{"formula": "SiH2(NEt2)2 adsorbed on bare Cu2O(111)", "case": "adsorbed as the whole molecule, 0.81 per square nanometre", "xc": "HSE06-D3//r2SCAN+rVV10", "remark": "not checked against measurements; at best metastable, as a reacted form is lower in r2SCAN+rVV10", "electronic adsorption energy ΔE_ads, exothermic negative [eV]": -2.38}
{"formula": "surface-bound MoOBr4 on silicon-terminated Mo5Si3(110)", "xc": "rev-vdW-DF2", "remark": "this method missed its lab check", "adsorbate binding energy (negative = attractive) [eV]": -3.86, "formation energy w.r.t. Mo(s) + HBr(g) + H2O(g) + H2(g) [eV]": -4.90}
{"formula": "MoF6 adsorbed on the clean La2O3(0001) surface of the hexagonal phase", "case": "adsorbed as the whole molecule, 0.83 per square nanometre", "xc": "r2SCAN+rVV10", "remark": "not checked against measurements; partly dissociated, with a bond stretched by over 18%; at best metastable, as a reacted form is lower in r2SCAN+rVV10; a bond of the surface opens", "electronic adsorption energy ΔE_ads, exothermic negative [eV]": -3.05}
{"formula": "Rh(MeCp)(chd) adsorbed on Rh(211) precovered with 11.2 H per nm²", "case": "1.78 nm² cell, chd: 1,3-cyclohexadiene", "xc": "optB88-vdW//rev-vdW-DF2", "remark": "the same calculation in rev-vdW-DF2 missed its lab check on clean surfaces; an adsorbate's ring lies on the surface, and has nearly left its metal", "adsorbate binding energy (negative = attractive) [eV]": -2.21, "weakening of adsorption relative to the clean surface (positive if weaker) [eV]": 0.87}
{"formula": "Ru(EtCp)2 adsorbed on fluorinated bixbyite In2O3(111), with 3.4 bridging F per nm²", "case": "coverage 0.56 per nm², intact", "xc": "RPBE-D3//r2SCAN+rVV10", "remark": "not checked against measurements", "electronic adsorption energy ΔE_ads, exothermic negative [eV]": -1.08}
{"formula": "SiH3Cl on Cp-covered CoSi(100) (mixed Co/Si termination, initially 1.9 Cp ligands per nm²)", "case": "1.56 nm² surface supercell", "xc": "optB88-vdW//rev-vdW-DF2", "remark": "the same calculation in rev-vdW-DF2 missed its lab check on clean surfaces; it may split as it lands", "adsorbate binding energy (negative = attractive) [eV]": -1.63}
{"formula": "atomic I adsorbed on Si-terminated NbSi2(10-12) precovered with 9.1 Cl per nm²", "case": "1.53 nm² cell", "xc": "RPBE//rev-vdW-DF2", "remark": "the same calculation in rev-vdW-DF2 missed its lab check on clean surfaces; the surface itself rearranges; the layer rearranges into a higher form than its reference, and a lower one may exist; the layer has a lower arrangement that the search missed; the search may have missed a lower arrangement of the layer; may include a further rebuilding of the surface", "adsorbate binding energy (negative = attractive) [eV]": -0.78, "weakening of adsorption relative to the clean surface (positive if weaker) [eV]": 1.47}
{"formula": "(CH3)2NNH2 adsorbed on Ru(0001) with a precoverage of 2.9 PF3 nm⁻²", "case": "1.02 nm² surface supercell", "xc": "r2SCAN+rVV10//rev-vdW-DF2", "remark": "the same calculation in rev-vdW-DF2 missed its lab check on clean surfaces", "adsorbate binding energy (negative = attractive) [eV]": -2.35, "weakening of adsorption relative to the clean surface (positive if weaker) [eV]": -0.28}
{"formula": "SiH3N(CH3)2 adsorbed on a Ni/Si-terminated NiSi(111) slab already carrying 1.3 iPr-amd per nm²", "case": "1.54 nm² cell, iPr-amd: N,N'-diisopropylacetamidinate", "xc": "RPBE//rev-vdW-DF2", "remark": "the same calculation in rev-vdW-DF2 missed its lab check on clean surfaces; an adsorbed state may be short-lived", "adsorbate binding energy (negative = attractive) [eV]": 1.14}
{"formula": "(CH3)3CNH2 on the (110) surface of molybdenum precovered with 10.7 oxygen atoms per nm²", "case": "1.12 nm² surface supercell", "xc": "r2SCAN+rVV10//rev-vdW-DF2", "remark": "the same calculation in rev-vdW-DF2 missed its lab check on clean surfaces; the layer has a lower arrangement that the search missed", "adsorbate binding energy (negative = attractive) [eV]": -1.54}
{"formula": "SiH3(NEt2) adsorbed on Si(111), with one H on each top Si atom", "case": "coverage 0.87 per nm², intact", "xc": "rev-vdW-DF2//r2SCAN+rVV10", "remark": "not checked against measurements", "electronic adsorption energy ΔE_ads, exothermic negative [eV]": -0.38}
{"formula": "CH3 adsorbed on Si-terminated PtSi(011) (axes b < a < c) precovered with 4.4 PF3 per nm²", "case": "1.58 nm² surface supercell", "xc": "r2SCAN+rVV10//rev-vdW-DF2", "remark": "the same calculation in rev-vdW-DF2 missed its lab check on clean surfaces; the layer rearranges into a lower form than its reference; an adsorbed state may be short-lived; the search may have missed a lower arrangement of the layer", "adsorbate binding energy (negative = attractive) [eV]": -2.97, "weakening of adsorption relative to the clean surface (positive if weaker) [eV]": 0.11}
{"formula": "atomic Cl adsorbed on Si-terminated MnP-type RhSi(011) (axes b < a < c) precovered with 7.6 Cl per nm²", "case": "1.58 nm² cell", "xc": "r2SCAN+rVV10//rev-vdW-DF2", "remark": "the same calculation in rev-vdW-DF2 missed its lab check on clean surfaces", "adsorbate binding energy (negative = attractive) [eV]": -2.64, "weakening of adsorption relative to the clean surface (positive if weaker) [eV]": 1.09}
{"formula": "ZrCl4/α-cristobalite SiO2(101) with 4.9 Si–H nm⁻²", "case": "adsorbed as the whole molecule, 0.61 per square nanometre", "xc": "RPBE-D3//r2SCAN+rVV10", "remark": "not checked against measurements", "electronic adsorption energy ΔE_ads, exothermic negative [eV]": -0.30}
{"formula": "SiCl4/Si-terminated NiSi2(111) with an Cl precoverage of 5.2 nm⁻²", "case": "1.15 nm² surface supercell", "xc": "optB88-vdW//rev-vdW-DF2", "remark": "the same calculation in rev-vdW-DF2 missed its lab check on clean surfaces", "adsorbate binding energy (negative = attractive) [eV]": -0.71, "weakening of adsorption relative to the clean surface (positive if weaker) [eV]": -0.19}
{"formula": "EtOH adsorbed on amorphous Ta2O5 with 4.7 OH per nm²", "case": "adsorbed as the whole molecule, 0.79 per square nanometre", "xc": "rev-vdW-DF2//r2SCAN+rVV10", "remark": "not checked against measurements; one small patch, and a learned potential made the glass; the surface is metastable, as it has a lower form", "electronic adsorption energy ΔE_ads, exothermic negative [eV]": -0.90}
{"formula": "EtOH adsorbed on GaN(10-10), with one OH on each top Ga and one H on each top N", "case": "adsorbed as the whole molecule, 1.01 per square nanometre", "xc": "rev-vdW-DF2//r2SCAN+rVV10", "remark": "not checked against measurements", "electronic adsorption energy ΔE_ads, exothermic negative [eV]": -0.73}
{"formula": "pyridine adsorbed on hydroxylated α-Al2O3(1-102), with 4.1 terminal OH and 4.1 bridging OH per nm²", "case": "adsorbed as the whole molecule, 0.82 per square nanometre", "xc": "ωB97M-V//r2SCAN+rVV10", "remark": "not checked against measurements", "electronic adsorption energy ΔE_ads, exothermic negative [eV]": -1.70}
{"formula": "Ta(NtBu)(NEt2)3 adsorbed on bare Pt(111)", "case": "adsorbed as the whole molecule, 0.60 per square nanometre", "xc": "r2SCAN+rVV10", "remark": "this method missed its lab check", "electronic adsorption energy ΔE_ads, exothermic negative [eV]": -3.64}
{"formula": "surface-bound NiCl2 on aluminum-terminated Ni2Al3(10-11)", "xc": "RPBE//rev-vdW-DF2", "remark": "the same calculation in rev-vdW-DF2 missed its lab check", "adsorbate binding energy (negative = attractive) [eV]": -4.56, "formation energy referenced to solid Ni and gas-phase HCl and H2 [eV]": -3.60}
{"formula": "atomic Br adsorbed on Al-terminated γ-TiAl(110) precovered with 7.3 Br per nm²", "case": "1.37 nm² surface supercell", "xc": "rev-vdW-DF2", "remark": "this method missed its lab check on clean surfaces; the surface itself rearranges; an adsorbed state may be short-lived; the layer has a lower arrangement that the search missed; may include a further rebuilding of the surface", "adsorbate binding energy (negative = attractive) [eV]": -3.27}
{"formula": "CO2 adsorbed on the O-precovered (12.1 nm⁻²), Si-terminated (112) surface of tetragonal MoSi2", "case": "1.24 nm² surface supercell", "xc": "r2SCAN+rVV10//rev-vdW-DF2", "remark": "the same calculation in rev-vdW-DF2 missed its lab check on clean surfaces; the surface itself rearranges; the layer rearranges into a higher form than its reference, and a lower one may exist; the layer has a lower arrangement that the search missed; may include a further rebuilding of the surface", "adsorbate binding energy (negative = attractive) [eV]": -0.90, "weakening of adsorption relative to the clean surface (positive if weaker) [eV]": 0.02}
{"formula": "IrF4 adsorbate on Ir(100)", "xc": "rev-vdW-DF2", "remark": "this method missed its lab check", "adsorbate binding energy (negative = attractive) [eV]": -3.02, "formation energy referenced to solid Ir and gas-phase HF and H2 [eV]": 1.77}
{"formula": "Al(N(CH3)2)3 adsorbed on Al-terminated θ-CuAl2(001) precovered with 15.9 Al per nm²", "case": "1.83 nm² surface supercell", "xc": "RPBE//rev-vdW-DF2", "remark": "the same calculation in rev-vdW-DF2 missed its lab check on clean surfaces; an adsorbed state may be short-lived", "adsorbate binding energy (negative = attractive) [eV]": -1.02, "weakening of adsorption relative to the clean surface (positive if weaker) [eV]": 0.05}
{"formula": "Ti(N(CH3)2)4 adsorbed on Si-terminated C54-TiSi2(111) precovered with 13.2 H per nm²", "case": "1.82 nm² surface supercell", "xc": "optB88-vdW//rev-vdW-DF2", "remark": "the same calculation in rev-vdW-DF2 missed its lab check on clean surfaces; the surface itself rearranges; the layer rearranges into a lower form than its reference; the layer has a lower arrangement that the search missed; the search may have missed a lower arrangement of the layer; may include a further rebuilding of the surface", "adsorbate binding energy (negative = attractive) [eV]": -1.84}
{"formula": "Al(CH3)BrCl on the Al-terminated (110) surface of D0₂₃ ZrAl3", "xc": "rev-vdW-DF2", "remark": "this method missed its lab check", "adsorbate binding energy (negative = attractive) [eV]": -1.99, "energy of formation from Al(s), HBr(g), CH4(g), HCl(g) and H2(g) [eV]": -3.51}
{"formula": "TaBr5 adsorbed on Si-terminated TaSi2(10-12) precovered with 6.5 I per nm²", "case": "1.53 nm² cell", "xc": "rev-vdW-DF2", "remark": "this method missed its lab check on clean surfaces; the surface itself rearranges; an adsorbed state may be short-lived; the search may have missed a lower arrangement of the layer", "adsorbate binding energy (negative = attractive) [eV]": -0.61}
{"formula": "Ni(CO)4 on δ-Ni2Si(100) in the b < a < c setting, Ni-terminated, precovered with Cl (3.8 nm⁻²)", "case": "1.05 nm² surface supercell", "xc": "r2SCAN+rVV10//rev-vdW-DF2", "remark": "the same calculation in rev-vdW-DF2 missed its lab check on clean surfaces; the layer rearranges into a higher form than its reference, and a lower one may exist; it may split as it lands", "adsorbate binding energy (negative = attractive) [eV]": -2.19}
{"formula": "RhCl(CO)2 on Al/Rh-terminated RhAl(110) with 4.0 preadsorbed C2H5 per nm²", "case": "1.01 nm² surface supercell", "xc": "RPBE//rev-vdW-DF2", "remark": "the same calculation in rev-vdW-DF2 missed its lab check on clean surfaces", "adsorbate binding energy (negative = attractive) [eV]": -0.88}
{"formula": "surface-bound CH3OH on aluminum-terminated NiAl(100)", "xc": "RPBE//rev-vdW-DF2", "remark": "the same calculation in rev-vdW-DF2 missed its lab check", "adsorbate binding energy (negative = attractive) [eV]": -0.52, "E_form (ref. CH4(g), H2O(g), H2(g)) [eV]": 0.77}
{"formula": "WOCl4 adsorbed on the W-precovered (18.5 nm⁻²), Si-terminated (112) surface of tetragonal WSi2", "case": "1.24 nm² surface supercell", "xc": "rev-vdW-DF2", "remark": "this method missed its lab check on clean surfaces; an adsorbed state may be short-lived; it may split as it lands; the layer is metastable", "adsorbate binding energy (negative = attractive) [eV]": -7.32}
{"formula": "EtSH adsorbed on TiN(111), with a full layer of F in the places of the next N", "case": "adsorbed as the whole molecule, 1.08 per square nanometre", "xc": "rev-vdW-DF2", "remark": "not checked against measurements; an idealized termination", "electronic adsorption energy ΔE_ads, exothermic negative [eV]": -0.25}